Calculations on the reaction Al(CH₃)₃* + RuF₅* → Al(CH₃)₃F* + RuF₄* on the Al-terminated RuAl(100) surface with rev-vdW-DF2 (remark: DFT didn't follow the whole path) yield a Ru-F distance in the transition state (breaking bond) of 2.44 Å, a Al-F distance in the transition state (forming bond) of 4.72 Å, a magnitude of the transition state's imaginary frequency (rigid slab) of 290 cm-1, a net Bader charge on the adsorbate in the transition state of -3.60 e and a zero-point correction to the forward barrier of -0.05 eV. Calculations on RuF* → Ru* + F* on Ru(0001) with rev-vdW-DF2 yield a Ru-F distance in the transition state (breaking bond) of 2.66 Å, a magnitude of the transition state's imaginary frequency (rigid slab) of 146 cm-1, a net Bader charge on the adsorbate in the transition state of -0.58 e and a zero-point correction to the forward barrier of -0.02 eV.